Computed values

* W3Te4 (space group P6_3/m, No. 176), +3% uniaxial deformation along [1-100], cell otherwise fixed: PET-OMat-S (machine-learned potential) energy relative to the unstrained cell 7.462 meV/atom, uniaxial stress, positive in tension 2.929 GPa
* Al3N2P (space group P3m1, No. 156), +3% shear, axes [0001] and [11-20]: HISS energy relative to the unstrained cell 2.728 meV/atom, shear stress 2.228 GPa
* zinc-blende ZnSe, +5.4% shear, axes [110] and [001]: r²SCAN energy relative to the unstrained cell 8.684 meV/atom, shear stress 2.268 GPa
* ordered In0.75Ga0.25As0.75Sb0.25 (space group Pm, No. 6), +1.5% uniaxial deformation along [001], cell otherwise fixed: HISS+SOC energy relative to the unstrained cell 2.555 meV/atom, uniaxial stress, positive in tension 1.806 GPa
* CsTlCu2Br3Cl (space group P1, No. 1), under biaxial strain of -1.2% in the (001) plane: r²SCAN energy relative to the unstrained cell 0.588 meV/atom, mean in-plane stress, positive in tension -0.228 GPa
* ZnGeO3 (space group Amm2, No. 38), uniaxial strain ε = +1% along [010]: GGA-PBEsol energy relative to the unstrained cell 0.790 meV/atom, uniaxial stress, positive in tension 1.978 GPa
* tetragonal Cu2CdGeSe4, uniaxial strain ε = -0.8% along [100]: r2SCAN+D3(BJ)-ATM energy relative to the unstrained cell 0.191 meV/atom, uniaxial stress, positive in tension -0.333 GPa
* B5PAsSb3 (space group R3m), +0.75% biaxial strain in the (10-10) plane: r²SCAN energy relative to the unstrained cell 1.651 meV/atom, mean in-plane stress, positive in tension 2.185 GPa
* NbAsP (space group C2/m, No. 12), +1.2% shear, axes [001] and [010]: r²SCAN energy relative to the unstrained cell 0.819 meV/atom, shear stress 1.272 GPa
* ordered In0.5Ga0.5P0.25As0.75 (space group P3m1, No. 156), uniaxial strain ε = +2.4% along [0001]: vdW-DF2 energy relative to the unstrained cell 4.474 meV/atom, uniaxial stress, positive in tension 2.033 GPa
* Ba3Lu2O7 (space group I4/mmm, No. 139), under biaxial strain of -1% in the (110) plane: MACE-MPA-0 (machine-learned potential) energy relative to the unstrained cell 1.544 meV/atom, mean in-plane stress, positive in tension -1.447 GPa
* InGeGaTe3 (space group I4mm, No. 107), under biaxial strain of +1% in the (100) plane: r2SCAN+SOC energy relative to the unstrained cell 0.992 meV/atom, mean in-plane stress, positive in tension 0.589 GPa
* MgCa2F6 (space group P-31m, No. 162), uniaxial strain ε = +3% along [0001]: DFT-LDA energy relative to the unstrained cell 1.427 meV/atom, uniaxial stress, positive in tension 1.528 GPa
* SO3 (space group P2_1/c, No. 14), under biaxial strain of +1.5% in the (001) plane: r2SCAN+D3(BJ) energy relative to the unstrained cell 0.867 meV/atom, mean in-plane stress, positive in tension 0.680 GPa
* BiCuO4 (space group Cmmm, No. 65), under biaxial strain of +1% in the (001) plane, other dimensions fixed: PET-OMat-S (machine-learned potential) energy relative to the unstrained cell 2.103 meV/atom, mean in-plane stress, positive in tension 2.678 GPa
* MgZnO2 (space group Cmmm), +1.5% biaxial strain in the (001) plane, other dimensions held: MS1 energy relative to the unstrained cell 4.315 meV/atom, mean in-plane stress, positive in tension 3.540 GPa
* post-perovskite MgGeO3 (space group Cmcm, No. 63), uniaxial strain ε = +0.75% along [010]: rigid-ion Morse (force field) energy relative to the unstrained cell 0.498 meV/atom, uniaxial stress, positive in tension 2.258 GPa
* chalcopyrite MgSiAs2 (space group I-42d, No. 122), +1.8% shear, axes [001] and [100]: SevenNet-l3i5+D3(BJ) (machine-learned potential) energy relative to the unstrained cell 0.692 meV/atom, shear stress 0.532 GPa
* CN (space group Pnnm, No. 58), under biaxial strain of -3% in the (010) plane: r²SCAN energy relative to the unstrained cell 37.84 meV/atom, mean in-plane stress, positive in tension -34.17 GPa
* Hg2Zn4S3Se3 (space group P3m1, No. 156), uniaxial strain ε = -2% along [0001]: PET-OMAD-S (machine-learned potential) energy relative to the unstrained cell 2.571 meV/atom, uniaxial stress, positive in tension -1.778 GPa
* wurtzite-derived ZnSiN2, +5.4% shear, axes [001] and [100]: r²SCAN energy relative to the unstrained cell 9.492 meV/atom, shear stress 5.474 GPa
* CdSiBi2 (space group I-42d, No. 122), uniaxial strain ε = +2% along [100]: DFT-LDA energy relative to the unstrained cell 1.481 meV/atom, uniaxial stress, positive in tension 0.764 GPa
* MgZn7O8 (space group P3m1), +3% biaxial strain in the (0001) plane: rigid-ion Morse (force field) energy relative to the unstrained cell 9.015 meV/atom, mean in-plane stress, positive in tension 3.106 GPa
* chalcopyrite AgAlTe2, under biaxial strain of +1.6% in the (110) plane, other dimensions fixed: MACE-MPA-0+D3(BJ) (machine-learned potential) energy relative to the unstrained cell 4.834 meV/atom, mean in-plane stress, positive in tension 1.537 GPa